LDA gives a parallel bilayer of MoS2 sliding from AbA BcB to AbA CaC stacking (sites lettered from the bottom, anions in capitals) (remark: not checked against measurements) a shear domain-wall energy per unit length in the FK model of 1.103 eV/nm, a tensile DW energy (FK model) of 1.775 eV/nm and a tensile domain wall width (Frenkel-Kontorova model) of 5.66 nm.

PBEsol predicts that wurtzite AlN with Mg on 25% of the cation sites and Ta on 12.5% of the cation sites ((0001) film at -3% biaxial strain, one quasi-random Al30Mg12Ta6N48 cell, single domain) (remark: the same calculation in r2SCAN+rVV10 missed its lab check) has an effective piezoelectric coefficient d33,f of a clamped film along the film normal of 4.54 pm/V.

transition-state theory on RPBE with PBEsol's prefactor predicts that a single Ru adatom at a B step (with a triangular microfacet), with W in every third site of its edge, of Ru(0001) (remark: the same calculation in r2SCAN+rVV10 missed its lab check on barriers; the added element's arrangement is assumed) has a hopping rate per path along the step edge, at its foot, at 25 °C of 1.6 s⁻¹, a hopping rate per path along the step edge, at its foot, at 100 °C of 420 s⁻¹, a hopping rate per path along the step edge, at its foot, at 250 °C of 240000 s⁻¹ and a hopping rate per path along the step edge, at its foot, at 400 °C of 8.1e+06 s⁻¹.

DD-r2SCAN predicts that S substituting for O in baddeleyite-type HfO2 (O site with 3 Hf ligands, mean bond length 2.08 Å, net spin moment 0 μB when the charge is +8 and 1 μB when it is +7) (remark: it has rearranged away from the named sites; the same atoms are lower as another defect; one charge is never the lowest (negative U); an unsure charge correction; such values missed their lab check) has a Franck–Condon relaxation energy in charge state +8 after a vertical transition from charge state +7 of 3.24 eV and a Franck–Condon relaxation energy in charge state +7 after a vertical transition from charge state +8 of 2.74 eV.

ωB97M-V//r2SCAN+rVV10 gives the reaction Sn* + 4 F* → Sn vacancy + SnF4(g) at a top Sn atom (originally bonded to 5 O and 1 F) on fluorinated (110)-oriented rutile SnO2 with a surface fluorine concentration of 9.3 atoms nm⁻² (surface area of 1.29 nm² per cell) (remark: not checked against measurements; sensitive to the slab's thickness) a desorption energy of the volatile etch product of 5.98 eV.

PBEsol gives Hf0.5Zr0.5O2 + 6.25 at.% Al (cation basis), orthorhombic Pbca, antipolar, with 1.56% of O sites empty to balance the dopant charge (Hf15Zr15Al2O63 SQS supercell, one configuration, matched to the polar phase's (111) plane at -1% biaxial strain, own lowest-energy orientation) (remark: not checked against measurements) a shortest lattice parameter of the pseudocubic cell of 4.972 Å, a median of the three pseudocubic lattice parameters of 5.031 Å and a length of the longest pseudocubic cell edge of 5.192 Å.

scalar-relativistic r2SCAN predicts that the F–Mg pair (neutral atoms, isolated) (lowest-energy state found, with respect to the isolated atoms) (remark: not checked against measurements; the basis may hold a barely bound electron too tightly) has an E_int at R = 0.125 Å of 5766.0 eV.

RPBE//rev-vdW-DF2 gives the reaction SiHN(C(CH3)(NCH(CH3)2))(CH(CH3)2)* → SiN(C(CH3)(NCH(CH3)2))(CH(CH3)2)* + H* on Ni-terminated δ-Ni2Si(100) (axes b < a < c) (remark: not checked against measurements; the surface itself rearranges) a reaction energy relative to isolated adsorbed species, without coadsorbate interactions of -0.48 eV.